First-principles data

- Ba4Zn2In in R-3m, (10-11) surface, 9.8 Å film: r2SCAN+SOC density of states within about 0.2 eV of the Fermi energy 0.807 states/eV per atom
- La2GaAl5 in Amm2: rev-vdW-DF2 (remark: doubtful) density of states within about 0.2 eV of the Fermi energy 0.290 states/eV per atom
- TaNb3C2N2 in P-6m2, (11-20) surface, 6.0 Å film: r2SCAN density of states within about 0.2 eV of the Fermi energy 0.520 states/eV per atom
- In3 Rh1 Sn2 Sr3 in P-62m: r2SCAN density of states within about 0.2 eV of the Fermi energy 0.627 states/eV per atom